Calculated properties

self-trapped holes (a peroxide at charge +2) in amorphous InGaZnO4 (cooled at 270 K/ps), on atoms within a few Å of an O site at the top of the valence band, originally bonded to Zn at 1.94 Å, Zn at 1.99 Å, Zn at 2.00 Å, In at 2.22 Å | DFT-r2SCAN (remark: a learned potential made the glass; not checked against measurements, and a related check on crystals missed; one site in one model) | transition level below conduction band (+2/0) 1.17 eV | transition level above valence band (+2/0) 0.31 eV
H at an interstitial site in amorphous In-Ge oxide (In:Ge = 5:1 at. ratio), 155-atom sample no. 4 | DFT-r2SCAN (remark: a learned potential made the glass; not checked against measurements; the RPA puts such levels lower in energy) | transition level below conduction band (+1/-1, between each charge's most stable site, counting only the hydride at -1) -1.25 eV
interstitial O in a non-crystalline In-Ga-Zn mixed oxide (In:Ga:Zn = 2:1:1 by moles of metal), at a site where it rests at charge 0 as a peroxide ion, with O bonded to In at 2.18 Å, Ga at 2.19 Å, In at 2.24 Å, and O bonded to In at 2.11 Å | DFT-HSE06 (remark: a learned potential made the glass; not checked against measurements, and a related check on crystals missed; a single hole may be bound too weakly; one site in one model; a lower form of another sort isn't counted) | transition level below conduction band (0/-1) 0.09 eV | transition level below conduction band (-1/-2) 1.48 eV | transition level above valence band (0/-1) 2.21 eV | transition level above valence band (-1/-2) 0.82 eV
substitutional Hf on the N site (Hf_N) in freestanding monolayer h-BN | r2SCAN+rVV10 (remark: the conduction band edge is a weakly bound state; such values missed their lab check) | transition level below conduction band (+2/+1) 6.76 eV
Cl on O's site in amorphous In-Ga-Zn oxide (In:Ga:Zn = 4:2:3), at an O site originally bonded to In at 2.10 Å, In at 2.11 Å, In at 2.18 Å | DFT-HSE06 (remark: a learned potential made the glass; not checked against measurements; one site in one model; may include the glass's own relaxation; includes a lasting rearrangement of the glass) | transition level below conduction band (+1/-1) -0.94 eV
interstitial O in amorphous In-Ga-Zn oxide (In:Ga:Zn = 3:1:1), at a site where it rests at charge 0 as a peroxide ion, with O bonded to In at 2.23 Å, In at 2.26 Å, and O bonded to In at 2.08 Å, Ga at 2.14 Å | DFT-HSE06 (remark: a learned potential made the glass; not checked against measurements, and a related check on crystals missed; a single hole may be bound too weakly; one site in one model; includes a lasting rearrangement of the glass) | transition level below conduction band (0/-1) -0.15 eV | transition level below conduction band (-1/-2) 1.03 eV | transition level above valence band (-1/-2) 1.36 eV
Cl on O's site in amorphous In-Ga-Zn oxide (In:Ga:Zn = 1:1:2), at an O site originally bonded to Zn at 1.94 Å, Zn at 2.00 Å, In at 2.12 Å, Ga at 2.14 Å | HISS (remark: a learned potential made the glass; not checked against measurements; one site in one model; one of its charges may have a lower form; includes a lasting rearrangement of the glass) | transition level below conduction band (+1/-1) -0.56 eV
fluorine substituting for oxygen in amorphous indium gallium zinc oxide (In:Ga:Zn = 10:1:1), at an O site originally bonded to In at 2.09 Å, In at 2.15 Å, In at 2.26 Å, In at 2.42 Å | HSE06 (relaxed in HSE06) (remark: a learned potential made the glass; not checked against measurements; one site in one model; one of its charges may have a lower form; the ion has left its site, so it's more like an interstitial near a neutral vacancy) | transition level below conduction band (+1/-1) -0.93 eV
alpha-germanium monoselenide, Cu_{i} | DD-RSH-CAM (remark: a lower state may be missing; less sure for a partly filled d or f shell; this method missed its lab check) | transition level below conduction band (+1/-1) 0.23 eV